Calculated properties

α-cristobalite SiO2(101) with a single-silanol density of 4.9 nm⁻², reaction Mg-O-H* + Zr(NMe2)4 → Mg-O-Zr(NMe2)3* + HNMe2 (next cycle's ligand exchange; following O-H* + MgCp2 → O-Mg(C5H5)* + CpH and then O-Mg(C5H5)* + H2O → O-Mg(OH)* + CpH; the grafted Mg is bonded to two O and one OH of the surface), in-plane supercell area of 1.63 nm² by transition-state theory on HSE06-D3(BJ)//r2SCAN+rVV10 (remark: r2SCAN+rVV10 missed its lab check on barriers; a barrierless path may exist; a lower path may exist; the products lie above the transition state; the starting surface has a lower form) -> log10 of the rate constant of crossing the barrier in s⁻¹ (from the adsorbed state, 100 °C) 8.9, log10 of the rate constant of crossing the barrier in s⁻¹ (from the adsorbed state, 200 °C) 9.7, log10 of the rate constant of crossing the barrier in s⁻¹ (from the adsorbed state, 300 °C) 10.2, log10 of the rate constant of crossing the barrier in s⁻¹ (from the adsorbed state, 400 °C) 10.5
H/Si(110) at a coverage of one H on each first-layer Si, reaction Si-H* + Si2Cl6 → Si-Si(SiCl3)Cl2* + HCl (ligand exchange on a hydrogen-ended surface; SiCl3 = trichlorosilyl), in-plane supercell area of 1.25 nm² by transition-state theory on HSE06-D3(BJ)//r2SCAN+rVV10 with a ωB97M-V cluster correction (remark: not checked against measurements) -> log10 of the rate constant of crossing the barrier in s⁻¹ (from the adsorbed state, 300 °C) -11.5, log10 of the rate constant of crossing the barrier in s⁻¹ (from the adsorbed state, 400 °C) -7.9
Ge(110):H with one H per top Ge, etch step (*Ge)(*GeH)2GeI + I(g) → (*GeH)2GeI2 + *Ge• (I• breaking the Ge-Ge back bond), surface area of 1.36 nm² per cell by transition-state theory on rev-vdW-DF2//r2SCAN+rVV10 (remark: r2SCAN+rVV10 missed its lab check on barriers; semilocal DFT tends to lower or remove radicals' barriers) -> log10 of the rate constant of crossing the barrier in s⁻¹ (from the adsorbed state, 25 °C) 8.6, log10 of the rate constant of crossing the barrier in s⁻¹ (from the adsorbed state, 250 °C) 10.4, log10 of the rate constant of crossing the barrier in s⁻¹ (from the adsorbed state, 600 °C) 11.4
β-phase Si3N4(0001) at coverages of 6.0 NH2 nm⁻² and 6.0 NH nm⁻², reaction N-H* + Al(NMe2)3 → N-Al(NMe2)2* + HNMe2 (first ligand exchange), in-plane supercell area of 1.50 nm² by transition-state theory on HSE06-D3(BJ)//r2SCAN+rVV10 (remark: r2SCAN+rVV10 missed its lab check on barriers; the products lie above the transition state) -> log10 of the rate constant of crossing the barrier in s⁻¹ (from the adsorbed state, 100 °C) 5.4, log10 of the rate constant of crossing the barrier in s⁻¹ (from the adsorbed state, 200 °C) 6.8, log10 of the rate constant of crossing the barrier in s⁻¹ (from the adsorbed state, 300 °C) 7.8, log10 of the rate constant of crossing the barrier in s⁻¹ (from the adsorbed state, 400 °C) 8.5